PET-OMat-S (machine-learned potential) run on Ge2MoSi6W3 (C2/m, no. 12) finished: V/N = 14 A^3/atom
PET-OMat-S (machine-learned potential) run on GeSb (Fm-3m, no. 225) finished: V/N = 25 A^3/atom